a-In–Ga–Zn–O with cation ratio In:Ga:Zn = 1:3:2, In atom (neighbours O at 2.07, 2.09, 2.12, 2.13 and 2.16 Å; nearest metal In at 3.16 Å; 5.01 Å from the defect) at an O vacancy holding one H (charge 0; as H on metal; the missing O was bonded to 2 Ga and 1 Zn; nearest metals Ga at 2.0 Å, Zn at 2.0 Å, Ga at 2.1 Å, Ga at 3.4 Å and Zn at 3.9 Å) by HSE06 on r2SCAN geometries (remark: a learned potential made the glass; this form is never the stable one in HSE06) → net s spin on the atom (in its PAW sphere) 0.006 electrons, net p spin on the atom (in its PAW sphere) 0.004 electrons, net d spin on the atom (in its PAW sphere) 0.001 electrons